Computed values

Calculations on B4Al3NP6 in R3m, No. 160 with r2SCAN yield a computed smallest direct gap of 0.605 eV.

With r2SCAN, we obtain for BiSbIn2O6 in Pmn2_1, No. 31 a mean distance from Sb to its 3 nearest neighbours of 2.061 Å.